DFT results

## SiO$_{2}$/Si(001) (model 3), Si dangling bond (backed by three Si, a centre of the Pb family) with added NH2 (charge 0; 0.1 Å into the amorphous SiO2 from the interface; nearest its centre are N at 0.2 Å, H at 1.1 Å and H at 1.1 Å) in a stack
PBEsol on HSE06 geometries results
remark: atoms' shifts narrowly missed their lab check; one small model of the interface
change in initial-state Si 2p binding energy caused by the defect at one atom 1.5 Å from its centre: 0.16 eV
change in initial-state O 1s binding energy caused by the defect at one atom 3.0 Å from its centre: 0.14 eV
change in initial-state Si 2p binding energy caused by the defect at one atom 3.1 Å from its centre: -0.11 eV
change in initial-state Si 2p binding energy caused by the defect at one atom 3.2 Å from its centre: -0.04 eV
mean initial-state O 1s core-level shift (CLS) in binding energy due to the defect for 2 atoms at 3.3 Å from its centre: 0.04 eV
change in initial-state Si 2p binding energy caused by the defect at one atom 3.3 Å from its centre: -0.14 eV